Compound, Symmetry, Method, Remark, Result
AsBa2HgP, Cmc2_1, HSE, -, "theoretical Eg^dir 0.72 eV; theoretical electronic band gap Eg with SOC included 0.70 eV; theoretical direct gap Eg,dir with spin-orbit coupling included 0.70 eV"
CaHfLa2O6, R3, HSE, -, "theoretical Eg^dir 6.17 eV; theoretical electronic band gap Eg with SOC included 6.05 eV; theoretical direct gap Eg,dir with spin-orbit coupling included 6.16 eV"
potassium hexafluoroaurate(V), R-3m, r²SCAN, -, theoretical Eg^dir 2.77 eV; theoretical electronic band gap Eg with SOC included 2.69 eV
C12H13Br2OP, Cc, HSE, -, theoretical Eg^dir 4.53 eV; theoretical electronic band gap Eg with SOC included 4.50 eV
AcCoNaO4, P2_1/m, r2SCAN+U, -, theoretical Eg^dir 1.91 eV; theoretical electronic band gap Eg with SOC included 1.90 eV
MgS6Ti3, P-3m1, HSE, -, theoretical Eg^dir 1.00 eV
ScCoH3, Cmcm, HSE, -, theoretical Eg^dir 0.95 eV
K3BiAs6Se12, P-3, HSE, -, "theoretical Eg^dir 2.08 eV; theoretical electronic band gap Eg with SOC included 1.81 eV; theoretical direct gap Eg,dir with spin-orbit coupling included 1.81 eV"
CeCl6NaSc, C2/c, HSE, -, theoretical Eg^dir 1.50 eV
Br8KLi2Re, P-1, HSE, -, theoretical Eg^dir 0.78 eV
C16H14N4S2, Pc, HSE, -, theoretical Eg^dir 4.14 eV; theoretical electronic band gap Eg with SOC included 3.94 eV
Cl6Cs2GeZn, Fm-3m, HSE, -, theoretical Eg^dir 3.60 eV; theoretical electronic band gap Eg with SOC included 2.73 eV
BrCl2GaPb, P2_1/m, HSE, -, "theoretical Eg^dir 3.78 eV; theoretical electronic band gap Eg with SOC included 3.10 eV; theoretical direct gap Eg,dir with spin-orbit coupling included 3.19 eV"
NaZnVCl6, P-31c, HSE, -, theoretical Eg^dir 2.83 eV
Br4K2Pb, Cmmm, r2SCAN+rVV10, -, theoretical Eg^dir 3.86 eV; theoretical electronic band gap Eg with SOC included 3.11 eV
Ca3FeScSi3O12, Ia-3, HSE, -, theoretical Eg^dir 4.14 eV
copper(II) chloroaluminate, P2_1/c, HSE, -, theoretical Eg^dir 2.93 eV
F8Fr3Te, I-42m, HSE, -, theoretical Eg^dir 1.50 eV
BaF6Y, P-1, HSE, -, theoretical Eg^dir 2.70 eV; theoretical electronic band gap Eg with SOC included 2.70 eV
BKMgO3, P2_13, HSE, -, theoretical Eg^dir 6.38 eV; theoretical electronic band gap Eg with SOC included 6.22 eV
Mg2VN3, Cmc21, HSE, -, theoretical Eg^dir 3.42 eV; theoretical electronic band gap Eg with SOC included 3.06 eV
Fe2NaO12P3Zn, P2_12_12_1, HSE, -, theoretical Eg^dir 3.98 eV
CuCo4InSe8, F-43m, HSE, -, "theoretical Eg^dir 1.60 eV; theoretical electronic band gap Eg with SOC included 0.73 eV; theoretical direct gap Eg,dir with spin-orbit coupling included 1.45 eV"
C12H16Br2, P2_1/c, HSE, -, theoretical Eg^dir 3.95 eV; theoretical electronic band gap Eg with SOC included 3.59 eV
AmLi3MnN3, R-3, HSE, -, theoretical Eg^dir 0.64 eV
Cs4O5Re, I4, HSE, -, theoretical Eg^dir 2.01 eV
Rb3LaF6, C2/m, HSE, -, theoretical Eg^dir 7.80 eV; theoretical electronic band gap Eg with SOC included 7.76 eV
Dy3NSe3, Pnma, HSE, 4f levels left out, theoretical Eg^dir 1.95 eV
Ag2CdSnS4, I-42m, HSE, -, "theoretical Eg^dir 1.31 eV; theoretical electronic band gap Eg with SOC included 1.29 eV; theoretical direct gap Eg,dir with spin-orbit coupling included 1.29 eV"
BrCaPZn, R-3m, HSE, -, theoretical Eg^dir 2.20 eV; theoretical electronic band gap Eg with SOC included 2.13 eV
ClI4Np, I4/m, HSE, -, theoretical Eg^dir 0.65 eV
Cs4CaCl6, R-3c, r2SCAN+rVV10, -, theoretical Eg^dir 5.55 eV